Computed values

gas-phase dissociative ionization e⁻ + ZrCl3(dmae) → ZrCl3⁺ + dmae + 2 e⁻, dmae: 2-dimethylaminoethoxo
functional: B2GP-PLYP-D3(BJ)//ωB97X-D3(BJ)
remark: not checked against measurements
thermodynamic threshold energy at 0 K: 13.70 eV

gas-phase dissociative ionization e⁻ + PtCp(OH) → PtCp + OH⁺ + 2 e⁻
functional: CCSD(T)//ωB97X-D3(BJ)
remark: not checked against measurements
thermodynamic threshold energy at 0 K: 16.89 eV

gas-phase dissociative ionization e⁻ + AlH(SMe) → AlH + SMe⁺ (rearranged) + 2 e⁻
functional: B2GP-PLYP-D3(BJ)//ωB97X-D3(BJ)
remark: not checked against measurements
thermodynamic threshold energy at 0 K: 10.32 eV

electron-induced ion-pair dissociation of gaseous WF₅(NiPr₂) into the WF₅⁻ anion and a rearranged NiPr₂⁺ cation
functional: PBE0-D3(BJ)//ωB97X-D3(BJ)
remark: not checked against measurements
thermodynamic threshold energy at 0 K: 5.37 eV

gas-phase ion-pair formation e⁻ + LaCl2(OiPr) → LaCl(OiPr)⁺ + Cl⁻ + e⁻
functional: CCSD(T)//ωB97X-D3(BJ)
remark: not checked against measurements
thermodynamic threshold energy at 0 K: 6.96 eV

the gas-phase dissociative ionization e⁻ + SiF2(SMe) → SiF2 + SMe⁺ (rearranged) + 2 e⁻
functional: B2GP-PLYP-D3(BJ)//ωB97X-D3(BJ)
remark: not checked against measurements
thermodynamic threshold energy at 0 K: 9.56 eV

the gas-phase dissociative ionization e⁻ + La(NH2)(OEt)2 → La(NH2)(OEt) + OEt⁺ (rearranged) + 2 e⁻
functional: r2SCAN-D4//ωB97X-D3(BJ)
remark: not checked against measurements
thermodynamic threshold energy at 0 K: 10.86 eV

the gas-phase dissociative ionization e⁻ + Zr(NHMe)(NMe2)3 → Zr(NMe2)3 + NHMe⁺ (rearranged) + 2 e⁻
functional: B2GP-PLYP-D3(BJ)//ωB97X-D3(BJ)
remark: not checked against measurements
thermodynamic threshold energy at 0 K: 9.99 eV

gas-phase ion-pair formation e⁻ + SiCl3(iPr-amd) → SiCl2(iPr-amd)⁺ + Cl⁻ + e⁻, iPr-amd: N,N'-diisopropylacetamidinato
functional: B2GP-PLYP-D3(BJ)//ωB97X-D3(BJ)
remark: not checked against measurements
thermodynamic threshold energy at 0 K: 5.49 eV

gas-phase ion-pair formation e⁻ + Se(SMe)2 → Se(SMe)⁻ + SMe⁺ (rearranged) + e⁻
functional: CCSD(T)//ωB97X-D3(BJ)
remark: not checked against measurements
thermodynamic threshold energy at 0 K: 8.12 eV

the gas-phase dissociative ionization e⁻ + OsOCl4 → OsCl4 + O⁺ + 2 e⁻
functional: CCSD(T)//ωB97X-D3(BJ)
remark: not checked against measurements; some of this molecule's thresholds have a large triples correction; a ground state's spin is unsure
thermodynamic threshold energy at 0 K: 18.30 eV

gas-phase dissociative electron attachment e⁻ + Te(OiPr)2 → Te(OiPr) + OiPr⁻
functional: ωB97M-V//ωB97X-D3(BJ)
remark: not checked against measurements
thermodynamic threshold energy at 0 K: 0.69 eV